Computed values

InGaZnO4 in a low-density amorphous state at 5.53 g/cm³, O atom (bonded to 1 In and 2 Ga; 3.17 Å from the defect) at interstitial H (charge +1; as a hydroxyl; nearest metals Zn at 2.5 Å, Zn at 2.5 Å, In at 2.8 Å, Zn at 3.4 Å and In at 3.5 Å) by r2SCAN (remark: such values missed their lab check; a learned potential made the glass) → C_Q (e²qQ/h) of ¹⁷O 3.21 MHz, ηQ 0.84